Simulation summary

tetragonal AgCd$_2$AlTe$_4$ (I$\bar{4}$2m, #121), Cr$_{Al}$ / the study of a defect (r²SCAN+rVV10, against HSE06's band edges) / mid-gap defect formation energy in the most favourable chemical-potential limit 1.27 eV
triclinic (SeClF$_5$)(SeF$_6$)$_{11}$ (P1, #1) / optB86b-vdW / D$_{calc}$ 3.24 g/cc / E$_{compound}$ − E$_{competing}$ phases 9 meV atom⁻¹
NiV2O6 (P-1) / HSE / calculated band gap E$_g$ 3.08 eV
Ho4Zr3O12 (P-1), (01-2) surface / r²SCAN+rVV10 (remark: 4f levels left out) / semilocal electron affinity χ = E$_{vac}$ − E$_C$ 2.03 eV / ionisation energy I at the semilocal level 6.73 eV
thortveitite-type indium pyrosilicate, Na$_{i}$ / the study of a defect (r²SCAN, against HSE06's band edges, with one trapped carrier's self-interaction removed) / mid-gap defect formation energy in the most favourable chemical-potential limit 0.55 eV / interstitial E$_f$ at E$_F$ = E$_g$/2 (elemental chemical potential) -1.31 eV
kesterite Na$_2$ZnSnS$_4$(101) / r²SCAN (remark: perhaps lowered by a distortion) / specific surface energy 0.41 J m-2
monoclinic NaGeTaO$_5$ (C2/c, #15), neutral V$_{O}$, O-rich regime / HSE / defect formation energy 3.85 eV
orthorhombic bismuth chromite (Pnma, #62) / r²SCAN / formation enthalpy -1.84 eV atom⁻¹
CrB-type YGe, neutral V$_{Ge}$ / r²SCAN / energy to create a vacancy of the most electronegative constituent 2.53 eV / change in total supercell magnetisation on introducing a vacancy 0.00 Bohr magnetons
tetragonal AgCdZnGaS$_4$ (I$\bar{4}$, #82) / r²SCAN+rVV10 / D$_{calc}$ 4.65 g/cc / E$_{compound}$ − E$_{competing}$ phases 2 meV atom⁻¹ / E$_{coh}$ per atom 3.44 eV atom⁻¹
Hf$_2$SnN MAX phase(10$\bar{1}$3) (P6$_3$/mmc, #194) / GGA-PBEsol / specific surface energy 1.55 J m-2
tetragonal UNiAs$_2$ (P4/nmm, #129), H$_{i}$ / r²SCAN / H–host binding energy for a single guest atom -0.72 eV / excess volume of the cell with one added H atom over the pristine cell 4.8 Å3 / net cell magnetic moment change ΔM for one added H atom 0.20 Bohr magnetons
monoclinic Sc$_3$Hf$_4$N$_8$ (C2/m, #12) / r²SCAN / magnetic moment 0.00 μB/atom
orthorhombic KMg$_5$Pt$_2$ (Immm, #71) / r²SCAN+rVV10 / D$_{calc}$ 4.84 g/cc / E$_{coh}$ per atom 3.20 eV atom⁻¹ / electronic density of states at the Fermi level N(E$_F$) 0.339 per eV per atom
MgCd3O4 (P-43m), start: r²SCAN / G0W0 from r²SCAN / G0W0-corrected r2SCAN minimum direct band gap 1.96 eV / smallest vertical gap minus band gap by single-shot GW on r2SCAN orbitals 0.00 eV
tetragonal RaSc$_2$O$_2$ (I4/mmm, #139) / r²SCAN+rVV10 / D$_{calc}$ 4.67 g/cc / E$_{compound}$ − E$_{competing}$ phases 193 meV atom⁻¹ / E$_{coh}$ per atom 5.58 eV atom⁻¹ / electronic density of states at the Fermi level N(E$_F$) 0.29 per eV per atom
SrMg8Cd7O16 (P-1) / r²SCANh / magnetic moment 0.00 μB/atom
hexagonal Ca$_3$AgAl$_3$Ge$_2$ (P$\bar{6}$2m, #189) / r²SCAN+rVV10 / bulk modulus K 55 GPa
Ag26HgF27 (Fm-3m), (100) surface / r²SCAN / specific surface energy 0.37 J m-2
Dy2FeN3 (Immm) / r²SCAN+U / volume per atom 12.7 Å³/atom
AgAsO3 (R-3) / r²SCAN+rVV10 / D$_{calc}$ 6.50 g/cc / E$_{compound}$ − E$_{competing}$ phases -45 meV atom⁻¹ / E$_{coh}$ per atom 3.97 eV atom⁻¹
triclinic ordered GdGa$_{0.875}$Al$_{0.125}$O$_3$ (P$\bar{1}$, #2) / r²SCAN / formation enthalpy -3.02 eV atom⁻¹
monoclinic Gd$_3$(BO$_3$)$_2$F$_3$ (C2/c, #15) / r²SCAN / modulus of rigidity (G) 56 GPa / elastic modulus 149 GPa
orthorhombic TaNiP$_2$(210) (Pnma, #62), ISPIN = 1 / r²SCAN / specific surface energy 1.64 J m-2